Simulation summary

| crystal | space group | system | theory | remark | result |
|---|---|---|---|---|---|
| BaInAlO4 | R3m | - | DFT (PBEsol) | - | conduction-band effective mass 0.32 m_e |
| GaAl2Sb3 | Cm | Cm order | DFT (PBE) | - | ΔE relative to the Imm2 configuration -0.255 meV/atom |
| WMoS₄ | - | 2D slab, biaxial in-plane strain ε = +0.75% | GFN1-xTB (tight binding) | without LO-TO splitting | highest-frequency Γ mode without LO–TO splitting 428 cm-1 |
| Ba3RuTi2O9 | P4/mmm | - | DFT (LDA) | doubtful: it includes the strain energy of another functional's geometry | enthalpy of formation -3.0 eV/atom |
| ThMn12-type TbTiFe₁₁ | Imm2 | - | DFT (PBE) | - | lattice parameter a 4.709 Å; unit-cell edge length b 8.445 Å; cell length c 8.506 Å |
| HfTiN | Cmmm | - | vdW-DF-cx | - | average DOS within approximately ±0.2 eV of the Fermi level 0.460 states/eV per atom |
| BiSbTe₃ | - | 2D slab, biaxial in-plane strain ε = +0.8% | PBE+rVV10L | - | E_vac − E_CBM 4.4 eV |
| HfTi₆N₇ | I4/mmm | - | DFT (LDA) | - | enthalpy of formation -2.2 eV/atom |
| Ge₅Si₉ | R3m | - | Tersoff (force field) | - | elastic stiffness c44 49.43 GPa; VRH Poisson's ratio 0.245; Vickers hardness (empirical model) 8.313 GPa; longitudinal wave velocity of the polycrystalline aggregate 6.827 km s⁻¹; polycrystalline transverse sound velocity 3.969 km s⁻¹; elastic Debye temperature θ_D 475.9 K |
| Sr₂RuNbO₆ | C2/m | +1% strain applied along the [010] axis | DFT (PBEsol) | - | theoretical bandgap energy 0.0 eV |
| FePtNi₂ | R3̄m | - | EAM (force field) | without LO-TO splitting | highest-frequency Γ mode without LO–TO splitting 291 cm-1 |
| InGaSc₂N₄ | P4̄2m | - | DFT (PBE) | without LO-TO splitting | highest-frequency Γ mode without LO–TO splitting 620 cm-1 |